DFT results

Calculations on Tc on C's site in C [Fd-3m] (charge 0, spin 1/2, about D2d symmetry, nucleus: Tc with 12 C at 1.83 to 2.59 Å, part of the defect and with the most spin) with PBEsol on HSE06 geometries (remark: transition-metal guests' couplings missed their lab check; the orbital term is left out, and may be large) yield an isotropic hyperfine coupling constant a_iso of ⁹⁹Tc of -118 MHz and a ⁹⁹Tc dipolar hyperfine constant b (A∥ = a + 2b) of 116 MHz.